Computed values

* Y2O3 bulk (Ia-3), etch reaction 1/2 Y2O3(s) + 3 HCl(g) + THF(g) → YCl3(THF)(g) + 1.5 H2O(g): ωB97M-V//r2SCAN+rVV10 (remark: only r2SCAN+rVV10 has a lab check's verdict) overall reaction energy per removed atom -0.29 eV
* CoCl2(10-14) slab with one more CoCl2 unit, reaction Co* + 2 Cl* + 2 NH3(g) → CoCl2(NH3)2(g) at the added Co atom (originally bonded to 4 Cl), 1.49 nm² surface cell: rev-vdW-DF2//r2SCAN+rVV10 (remark: not checked against measurements; another spin state is close in energy; its electronic state is in doubt) overall reaction energy per removed atom -0.77 eV
* SnO2 bulk (P42/mnm), etch reaction SnO2(s) + 4 Htfac(g) → Sn(tfac)4(g) + 2 H2O(g) (tfac = trifluoroacetylacetonate): HSE06-D3(BJ)//r2SCAN+rVV10 (remark: only r2SCAN+rVV10 has a lab check's verdict) overall reaction energy per removed atom 1.18 eV
* MnCl2 bulk (R-3m), etch reaction MnCl2(s) + CH3SH(g) → MnCl(SCH3)(g) + HCl(g): r2SCAN+rVV10 overall reaction energy per removed atom 3.02 eV
* GaF3(01-12) slab with one more GaF3 unit, reaction Ga* + 3 F* + 2 NH3(g) → GaF3(NH3)2(g) at the added Ga atom (originally bonded to 6 F), 2.01 nm² surface cell: ωB97M-V//r2SCAN+rVV10 (remark: not checked against measurements) overall reaction energy per removed atom 0.19 eV
* AlF3 bulk (R-3c), etch reaction AlF3(s) + CF3COOH(g) → AlF2(CF3COO)(g) + HF(g): rev-vdW-DF2//r2SCAN+rVV10 (remark: only r2SCAN+rVV10 has a lab check's verdict) overall reaction energy per removed atom 2.68 eV
* Ga2O3 bulk (C2/m), etch reaction 1/2 Ga2O3(s) + 3 HCl(g) + 2 CH3CN(g) → GaCl3(CH3CN)2(g) + 1.5 H2O(g): RPBE//r2SCAN+rVV10 (remark: only r2SCAN+rVV10 has a lab check's verdict) overall reaction energy per removed atom -1.55 eV
* SrF2 bulk (Fm-3m), etch reaction SrF2(s) + 2 NH3(g) → SrF2(NH3)2(g): HSE06-D3(BJ)//r2SCAN+rVV10 (remark: only r2SCAN+rVV10 has a lab check's verdict) overall reaction energy per removed atom 2.94 eV
* bulk CrF3 (R-3c), etch reaction CrF3(s) + 3 CH4(g) → Cr(CH3)3(g) + 3 HF(g): r2SCAN+rVV10 overall reaction energy per removed atom 8.76 eV
* fluorinated α-Al2O3(0001), with 10.2 F per nm², reaction Al* + 3 F* + DME(g) → Al vacancy + AlF3(DME)(g) (DME = 1,2-dimethoxyethane) at a top Al atom (originally bonded to 3 F and 3 O), in a rebuilt form of the surface, 1.37 nm² cell: rev-vdW-DF2//r2SCAN+rVV10 (remark: not checked against measurements; the surface has many rebuilt forms, and lower ones may exist) overall reaction energy per removed atom 2.60 eV
* LaCl3(10-10) slab, reaction La* + 3 Cl* + CH3OH(g) → La vacancy + LaCl2(OCH3)(g) + HCl(g) at a top La atom (originally bonded to 8 Cl), 1.96 nm² surface cell: r2SCAN+rVV10 (remark: this method missed its lab check on which materials etch) overall reaction energy per removed atom 5.36 eV
* ScF3 bulk (Pm-3m), etch reaction ScF3(s) + NH3(g) → ScF2(NH2)(g) + HF(g): ωB97M-V//r2SCAN+rVV10 (remark: only r2SCAN+rVV10 has a lab check's verdict) overall reaction energy per removed atom 5.03 eV
* HfOF2 in amorphous form, reaction Hf* + 4 F* + CO(g) → Hf vacancy + HfF4(CO)(g) at a top Hf atom (originally bonded to 6 F), 1.39 nm² surface cell: ωB97M-V//r2SCAN+rVV10 (remark: not checked against measurements; one site of one small amorphous model) overall reaction energy per removed atom 2.75 eV
* CuCl2 bulk (C2/m), etch reaction CuCl2(s) + 2 CNCH3(g) → CuCl2(CNCH3)2(g): HSE06-D3(BJ)//r2SCAN+rVV10 (remark: only r2SCAN+rVV10 has a lab check's verdict) overall reaction energy per removed atom 0.07 eV
* bulk HfF4 (C2/c), etch reaction HfF4(s) + 3 Hdmae(g) → HfF(dmae)3(g) + 3 HF(g) (dmae = 2-dimethylaminoethoxide): r2SCAN+rVV10 overall reaction energy per removed atom 2.56 eV
* β-ZrF4(100) slab with one ZrF4 unit added, reaction Zr* + 4 F* + 2 Hacnac(g) → ZrF2(acnac)2(g) + 2 HF(g) (acnac = 4-iminopent-2-en-2-olate) at the added Zr atom (originally bonded to 6 F), 1.54 nm² surface cell: HSE06-D3(BJ)//r2SCAN+rVV10 (remark: r2SCAN+rVV10 missed its lab check on which materials etch) overall reaction energy per removed atom 1.53 eV